Calculations on orthorhombic S2Si in Ibam (+1.5% uniaxial strain along [100]) with PET-MAD-S 1.6+D3(BJ) (machine-learned potential) yield a lowest optical phonon at the zone centre (negative if imaginary) of 73.06 cm⁻¹.